First-principles data

We ran ωB97M-V//ωB97X-D3(BJ) on gaseous Cr(CO)5(NCMe) (name: (acetonitrile)pentacarbonylchromium) and found that its C-centred 2p character of the orbital holding the additional electron in the fragmented anion is 40 %, its Cr-centred 3d character of the orbital holding the additional electron in the fragmented anion is 30 %, its O-centred 2p character of the orbital holding the additional electron in the fragmented anion is 19 %, its contribution from outside the free atoms' occupied shells to the added electron's orbital in the fragmented anion is 5 % and its excess-electron orbital RMS radius, dissociated anion is 2.0 Å.